Computed values

otherwise H-terminated Si(001)-(2×1), reaction Ge2H6(g) → Ge2H5* + H* (dissociative adsorption) at the two atoms of one dimer (bare Ge and bare Ge), surface cell area 2.36 nm² by r²SCAN+rVV10 -> Ge-Ge bond length of the newly formed bond in the product 2.43 angstrom, product-state bond length of the newly formed H–Ge bond 1.54 angstrom